Simulation summary

gaseous InHI2⁺, doublet, cation of: hydridodiiodoindium
functional: ωB97X-D3(BJ)
In–H separation: 1.665 angstrom
distance between the central In atom and a coordinating I atom: 2.647 angstrom
angle between the In–H and In–I bonds: 142 deg
I–In–I valence angle: 76 deg

a single Ru adatom on Ta(110) with Ir in a quarter of its top layer
functional: transition-state theory on PBEsol with r2SCAN+rVV10's prefactor
remark: not checked against measurements; the added element's arrangement is assumed; the prefactor is assumed, and may be tenfold off
exchange frequency per pathway with a surface atom at 25 °C: 0.023 s⁻¹
exchange frequency per pathway with a surface atom at 100 °C: 16 s⁻¹
exchange frequency per pathway with a surface atom at 250 °C: 26000 s⁻¹
exchange frequency per pathway with a surface atom at 400 °C: 1.6e+06 s⁻¹

amorphous In-Ga-Zn-O (In:Ga:Zn = 1:3:6), H atom (of a hydroxyl; nearest O at 0.975 and 2.09 Å; its O has Ga at 1.98 Å (which has 4 O), Zn at 2.07 Å (5 O), Zn at 2.10 Å (4 O)) at interstitial H (charge -1; as a hydroxyl; nearest metals Ga at 2.4 Å, Zn at 2.5 Å, Zn at 2.6 Å, Zn at 2.7 Å and Ga at 2.9 Å)
functional: LAK on r2SCAN geometries
remark: such values missed their lab check, which had only other elements; a learned potential made the glass; metals trap two of the electrons, and in HSE06 such forms are almost never as stable as charge +1; includes a lasting rearrangement of the glass
²H quadrupole coupling C_Q (eQV_zz/h): 0.270 MHz
quadrupolar asymmetry parameter η_Q: 0.05

CH3NCH2 adsorbed on Al/Sc-terminated Al3Sc(111)
functional: rev-vdW-DF2
ΔZPVE on adsorption: 0.02 eV
net atoms-in-molecules (AIM) charge of the adsorbate: -1.47 e
ΔΦ upon adsorption (1 adsorbate per 1.16 nm²): -0.40 eV
highest harmonic vibrational frequency of the adsorbate: 2969 cm-1

bare cubic TaN(100), distorted, C atom (in C4F2; bonded to F and C, and to N of the surface) of reacted hexafluorobutadiene (split into C4F2 (on N and Ta) and 4 × F (on Ta)), coverage 0.65 per nm²
functional: PBEsol ΔSCF on r2SCAN+rVV10 geometries
remark: its lab check passed, but had no case like this; the thin slab distorts; the surface is metastable, as it has a lower form; the slab is probably too thin, so it may be 0.4 eV off; other products may be lower
E_B(C 1s) (E_F = 0, calibrated to one experimental line): 286.73 eV

amorphous HfO2 with 6.7 OH per nm², surface Hf atom (bonded to 6 O, and to O of the adsorbate; 3.0 Å below the adsorbate-free surface's top heavy atom) beside intact adsorbed MeOH, coverage 0.84 per nm²
functional: r2SCAN on r2SCAN+rVV10 geometries
remark: one small patch, and a learned potential made the glass
Bader charge on Hf in the ground state: 2.67 e
final-state Bader charge of Hf, including the core-hole charge: 2.82 e

gaseous GaH2, name: gallium dihydride
functional: ωB97M-V without VV10//ωB97X-D3(BJ)
electric dipole moment: 0.29 D

pre-reactive complex for MoF₆ + Si(NH₂)₄ → Mo(NHSi(NH₂)₃)F₅ + HF (gas phase), singlet; second reactant: a molecular model of an amino group; surface modeled: silicon nitride
functional: ωB97X-D3(BJ)
r_Mo–F (bond cleaved in the reaction): 1.86 angstrom
Mo–F Mayer BO (bond cleaved in the reaction): 0.95
r_H–N (bond cleaved in the reaction): 1.02 angstrom
H–N Mayer BO (bond cleaved in the reaction): 0.92
d(Mo–N) for the bond formed by the reaction: 2.24 angstrom
Mayer bond order of the new Mo–N bond made by the reaction: 0.65